Si(001) with an overlayer of SiO2 (model 3), O atom (bonded to 2 Si at 1.60 Å with an angle of 156°; 3.2 Å from the defect's centre; 4.6 Å into the amorphous SiO2 from the other interface) at an O dangling bond (backed by one Si) with Cl in place of the O (charge 0; 5.5 Å into the amorphous SiO2 from the interface) in a stack
functional: PBEsol ΔSCF on HSE06 geometries
remark: atoms' shifts narrowly missed their lab check; one small model of the interface
O 1s core-level shift relative to the same atom in the defect-free structure: -0.38 eV
initial-state O 1s binding energy shift relative to the same atom in the defect-free structure: -0.45 eV
O 1s chemical shift due to final-state effects, relative to the same atom in the defect-free system: 0.07 eV

clean m-HfO2(-111), O atom (in C3H7O; bonded to C, and to Hf of the surface) of the adsorbed product of the step Ti(OiPr)4 → Ti(OiPr)3* + OiPr*, coverage = 0.76/nm2
functional: r²SCAN ΔSCF on r²SCAN+rVV10 geometries
remark: not checked against measurements; the product may have lower forms
ΔEB O 1s vs. gas-phase Ti(OiPr)4 O bonded to C and Ti: -0.96 eV
initial-state part of the O 1s shift (relative to O bonded to C and Ti in gaseous Ti(OiPr)4): -0.07 eV
final-state (screening) part of the O 1s shift (relative to O bonded to C and Ti in gaseous Ti(OiPr)4): -0.89 eV

indium gallium oxide (amorphous, 1 In per 2 Ga), O atom (neighbours Ga at 1.91 Å (which has 5 O), In at 2.07 Å (5 O), In at 2.15 Å (7 O)), quenched structure 3, no defects
functional: r²SCAN ΔSCF
remark: not checked against measurements; a learned potential made the glass
oxygen 1s core-level binding energy minus its mean value in the film without defects: -0.87 eV

polar-face SiO2/4H-SiC interface model 4, added O atom (bonded to 1 H at 0.96 Å and 1 C at 1.40 Å with an angle of 110°; 0.5 Å into the amorphous SiO2 from the interface at the Si face (0001) of 4H-SiC) at a regular C-C bond with added O (charge 0; 0.5 Å into the 4H-SiC from the interface at the Si face (0001) of 4H-SiC) in a stack
functional: HSE06 ΔSCF
remark: atoms' shifts narrowly missed their lab check; one small model of the interface; a bond of the stack has broken; the named bond stays whole, and another breaks
O 1s binding energy shift relative to the average inside the defect-free amorphous SiO2: -0.37 eV

zircon-type hafnium orthosilicate, P–P defect pair (P_Si–P_Si), charge 0, atom: O with 1 P at 1.55 Å and 2 Hf at 2.22 to 2.34 Å, 1.5 Å from the defect
functional: PBEsol ΔSCF on r²SCAN geometries
remark: such values missed their lab check
O 1s BE shift vs. pristine crystal: 1.12 eV

hydroxylated anatase TiO2(001) surface (4.7 terminal OH/nm²), O atom (bonded to C and Hf, and to Ti of the surface; one of 3 alike) of intact adsorbed Hf(OMe)4, coverage = 0.78/nm2
functional: PBEsol ΔSCF on r²SCAN+rVV10 geometries
remark: not checked against measurements; the real surface's full reconstruction is left out
change in oxygen 1s binding energy from that of oxygen bonded to carbon and hafnium in hafnium(IV) methoxide vapour: 0.25 eV

amorphous mixed oxide of indium, gallium and zinc in the atomic proportions 2:3:1, O atom (neighbours Ga at 1.88 Å (which has 4 O), Ga at 1.88 Å (4 O), Ga at 1.89 Å (5 O)), quenched structure 3, no defects
functional: r²SCAN ΔSCF
remark: not checked against measurements; a learned potential made the glass
oxygen 1s core-level binding energy minus its mean value in the film without defects: 0.66 eV

F/Si(100)-(2×1) (1 ML, one F per dimer atom), O atom (in C2H5O; bonded to C, and to Si of the surface) of reacted Si(OEt)4 (split into C6H15FO3Si (with F from the slab, with no bond to the surface) and C2H5O (on Si)), coverage = 0.85/nm2
functional: PBEsol ΔSCF on r²SCAN+rVV10 geometries
remark: not checked against measurements; other products may be lower
O 1s core-level shift (CLS) referenced to O bonded to C and Si in gas-phase tetraethoxysilane: -0.31 eV

α-cristobalite SiO2(101) with 4.9 single silanols per nm², O atom (in a molecule with no bond to the surface; bonded to H and C; accepting 2 H bonds from O, donating an H bond to O) of intact adsorbed tBuOH, coverage 0.61 per nm²
functional: PBEsol ΔSCF on r²SCAN+rVV10 geometries
remark: not checked against measurements
core-level O 1s binding-energy shift (relative to O bonded to H and C in gaseous tBuOH): 0.16 eV

amorphous Al2O3 on amorphous In3GaZn2O8, O atom (bonded to 2 Al at 1.73 to 1.74 Å with an angle of 138°; 4.9 Å from the defect's centre; 1.8 Å into the amorphous Al2O3 from the interface) at an O vacancy (charge +2; 2.8 Å into the amorphous In3GaZn2O8 from the interface) in a stack
functional: PBEsol ΔSCF on HSE06 geometries
remark: atoms' shifts narrowly missed their lab check; one small model of the interface; includes a wider rearrangement of the stack; atoms move off their sites
O 1s binding energy shift relative to the average inside the defect-free amorphous Al2O3: -0.46 eV
O 1s ΔBE (initial-state part, ref. mean BE inside a-Al2O3 without the defect): -0.10 eV
O 1s final-state shift, referenced to the mean peak position in the interior of the pristine amorphous Al2O3: -0.36 eV

amorphous SiO2 sandwiched between TiN(001) electrodes with 1.7 additional O atoms/nm², O atom (bonded to 1 Si at 1.61 Å and 1 Ti at 1.89 Å with an angle of 116°; 4.2 Å from the defect's centre; 1.9 Å into the amorphous SiO2 from the electrode's outer plane) at La on Si's site (2.9 Å into the amorphous SiO2 from the electrode's outer plane) in a stack
functional: PBEsol ΔSCF on r²SCAN geometries
remark: atoms' shifts narrowly missed their lab check; one small model of the interface; atoms move off their sites; the shift's zero is unsure by a few tenths of an eV
O 1s binding energy shift with respect to the average in defect-free amorphous SiO2 at 3–5.5 Å from the metal: -2.45 eV
O 1s binding energy shift due to initial-state effects, taking as reference the mean line 3 to 5.5 Å from the metal in the defect-free amorphous SiO2 layer: -1.10 eV
final-state contribution to the O 1s core-level shift relative to the average line 3 to 5.5 Å from the metal in defect-free amorphous SiO2: -1.35 eV

a-HfO2/a-In3GaZn2O8 stack, O atom (bonded to 1 Al at 1.88 Å, 1 Zn at 1.94 Å and 1 In at 2.11 Å; bonded to the added Al; 1.3 Å into the amorphous In3GaZn2O8 from the interface) at Al on In's site with added H (charge +1; 0.6 Å into the amorphous In3GaZn2O8 from the interface) in a stack
functional: HSE06 ΔSCF
remark: atoms' shifts narrowly missed their lab check; one small model of the interface
O 1s binding energy shift relative to the average inside the defect-free amorphous In3GaZn2O8: -0.08 eV

amorphous In-Zn oxide (In:Zn = 1:5), O atom (neighbours Zn at 1.90 Å (which has 4 O), Zn at 1.96 Å (4 O), Zn at 1.98 Å (3 O), Zn at 2.01 Å (4 O); H at 2.27 Å; 2.27 Å from the defect) at interstitial H (charge -1; as H on metal; nearest metals Zn at 1.6 Å, Zn at 1.7 Å, Zn at 2.4 Å, Zn at 2.5 Å and In at 3.1 Å)
functional: HSE06 ΔSCF on r²SCAN geometries
remark: not checked against measurements; a learned potential made the glass; usually not the lowest form at this charge; without the cell's charged background, about 0.2 eV higher per unit of positive charge
oxygen 1s core-level binding energy minus its mean value in the film without defects: 0.12 eV

a-ZrO2/a-Al2O3 stack, O atom (bonded to 3 Zr at 1.96 to 2.27 Å; 1.7 Å from the defect's centre; 0.5 Å into the amorphous ZrO2 from the interface) at an O vacancy (charge +2; 0.9 Å into the amorphous Al2O3 from the interface) in a stack
functional: HSE06 ΔSCF
remark: atoms' shifts narrowly missed their lab check; one small model of the interface; includes a wider rearrangement of the stack; atoms move off their sites
O 1s binding energy shift relative to the average inside the defect-free amorphous ZrO2: 0.36 eV

A-lanthana, Al–H defect pair (Al_La–H_i), charge +1, atom: O with 1 H at 0.98 Å and 5 La at 2.60 to 2.82 Å, 1.0 Å from the defect
functional: r²SCAN ΔSCF
remark: such values missed their lab check
O 1s BE shift referenced to the same crystallographic site in the pristine host: 2.64 eV
O 1s core-level binding energy shift relative to the average over O sites in the perfect crystal: 2.37 eV
initial-state O 1s binding-energy shift with respect to the corresponding site in the pristine crystal: 1.56 eV
final-state contribution to the O 1s core-level shift relative to the same site in the perfect crystal: 1.08 eV

amorphous In-Zn oxide (In:Zn = 1:2), O atom (neighbours Zn at 1.88 Å (which has 4 O), Zn at 2.04 Å (4 O), In at 2.24 Å (6 O), In at 2.30 Å (5 O); 2.37 Å from the defect) at interstitial H (charge -1; as H on metal; nearest metals Zn at 1.6 Å, In at 1.8 Å, Zn at 2.4 Å, Zn at 2.9 Å and Zn at 3.1 Å)
functional: HSE06 ΔSCF on r²SCAN geometries
remark: not checked against measurements; a learned potential made the glass; usually not the lowest form at this charge; without the cell's charged background, about 0.2 eV higher per unit of positive charge
oxygen 1s core-level binding energy minus its mean value in the film without defects: -0.46 eV

model 2 of the amorphous SiO2/amorphous InGaZnO4 heterostructure, O atom (bonded to 1 Ga at 1.93 Å, 1 Zn at 2.07 Å and 2 In at 2.14 to 2.31 Å; 3.2 Å from the defect's centre; 3.2 Å into the amorphous InGaZnO4 from the interface) at an O vacancy with added Cl (charge +1; 6.4 Å into the amorphous InGaZnO4 from the interface) in a stack
functional: HSE06 ΔSCF
remark: atoms' shifts narrowly missed their lab check; one small model of the interface; includes a wider rearrangement of the stack
O 1s core-level shift relative to the same atom in the defect-free structure: 1.19 eV

amorphous mixed oxide of indium, gallium and zinc in the atomic proportions 3:1:1, O atom (of those within 4 Å) whose 1s level changes most at interstitial H (charge -1)
functional: LAK ΔSCF on r²SCAN geometries
remark: not checked against measurements; a learned potential made the glass; without the cell's charged background, about 0.2 eV higher per unit of positive charge; some sites aren't minima in HSE06; some sites include a lasting rearrangement of the glass; most sites probably have a lower form
site-averaged O 1s CLS (32 sites, site BE minus mean O BE in the defect-free film): -0.45 eV
O 1s core-level binding energy shift relative to the O average in the defect-free film (minimum over 32 sites): -1.18 eV
shift in O 1s core-electron binding energy (ΔCEBE) from the O average of the film without defects, maximum of 32 sites: 0.71 eV
average O 1s BE shift for the 3 sites with 2 In and 1 Ga nearest neighbors (vs. the O mean in the defect-free film): -0.34 eV
average O 1s BE shift for the 4 sites with 2 In and 1 Zn nearest neighbors (vs. the O mean in the defect-free film): -0.83 eV
average O 1s BE shift for the 3 sites with 3 In and 1 Zn nearest neighbors (vs. the O mean in the defect-free film): -0.62 eV

amorphous In-Ga-Zn oxide (In:Ga:Zn = 1:3:6), O atom (neighbours Ga at 1.86 Å (which has 5 O), Zn at 1.87 Å (4 O), Zn at 1.91 Å (4 O); 2.98 Å from the defect) at an O vacancy (charge +2; the missing O was bonded to 1 Ga and 3 Zn; nearest metals Zn at 1.7 Å, Ga at 2.3 Å, Ga at 2.6 Å, Zn at 2.8 Å and Zn at 2.8 Å)
functional: LAK ΔSCF on r²SCAN geometries
remark: not checked against measurements; a learned potential made the glass; includes a lasting rearrangement of the glass; without the cell's charged background, about 0.2 eV higher per unit of positive charge
oxygen 1s core-level binding energy minus its mean value in the film without defects: -0.42 eV

indium gallium oxide (amorphous, 1 In per 5 Ga), O atom (of a hydroxyl; neighbours Ga at 2.02 Å (which has 5 O), Ga at 2.15 Å (5 O), In at 2.32 Å (6 O); H at 0.991 Å; 0.99 Å from the defect) at interstitial H (charge +1; as a hydroxyl; nearest metals Ga at 2.5 Å, Ga at 2.6 Å, In at 2.8 Å, Ga at 2.8 Å and Ga at 2.8 Å)
functional: HSE06 ΔSCF on r²SCAN geometries
remark: a learned potential made the glass; includes a lasting rearrangement of the glass; without the cell's charged background, about 0.2 eV higher per unit of positive charge
oxygen 1s core-level binding energy minus its mean value in the film without defects: 1.34 eV

bare In0.5Ga0.5As(110), O atom (bonded to C, and to Ga of the surface; accepting an H bond from O) of intact adsorbed hexafluoroacetylacetone (enol), coverage 0.69 per nm²
functional: r²SCAN ΔSCF on r²SCAN+rVV10 geometries
remark: not checked against measurements; the alloy is an ordered stand-in
O 1s XPS binding-energy shift relative to O bonded to C in gaseous 1,1,1,5,5,5-hexafluoro-2,4-pentanedione: -2.62 eV
initial-state part of the O 1s shift (relative to O bonded to C in gaseous Hhfac): -0.70 eV
final-state relaxation contribution to the O 1s core-level shift, referenced to O bonded to C in the free Hhfac molecule: -1.92 eV

indium zinc oxide (amorphous, 2 In per 1 Zn), O atom (neighbours In at 2.11 Å (which has 4 O), In at 2.18 Å (6 O), In at 2.19 Å (5 O), In at 2.23 Å (5 O); 2.67 Å from the defect) at an O vacancy holding one H (charge -1; as H on metal; the missing O was bonded to 3 In; nearest metals In at 1.7 Å, In at 1.9 Å, In at 2.2 Å, In at 3.3 Å and In at 3.7 Å)
functional: HSE06 ΔSCF on r²SCAN geometries
remark: not checked against measurements; a learned potential made the glass; it may ionize in a larger cell; metals trap two of the electrons, and in HSE06 such forms are almost never as stable as charge +1; without the cell's charged background, about 0.2 eV higher per unit of positive charge
oxygen 1s core-level binding energy minus its mean value in the film without defects: 0.17 eV

bixbyite indium(III) oxide, Mg–Zn defect pair (Mg_In–Zn_In), charge 0, on the In site with 6 O at 2.13 to 2.23 Å, atom: O with 1 O at 1.52 Å, 1 Mg at 2.05 Å and 2 In at 2.37 to 2.39 Å, 2.1 Å from the defect
functional: HSE06 ΔSCF on r²SCAN geometries
remark: such values missed their lab check
O 1s BE shift vs. pristine crystal: 2.21 eV

rhombohedral perovskite LAO, Mg–vacancy defect pair (Mg_Al–V_O), charge -1, atom: O with 1 Al at 1.85 Å, 1 Mg at 2.01 Å and 4 La at 2.48 to 2.84 Å, 2.0 Å from the defect
functional: HSE06 ΔSCF on r²SCAN geometries
remark: such values missed their lab check
O 1s BE shift vs. pristine crystal: -0.48 eV